Simulation summary

Task: estimate the r2SCANh result for As6C6Mn2Ru in P-31m, #162.
Answer: net magnetic moment μ 0.67 μB/atom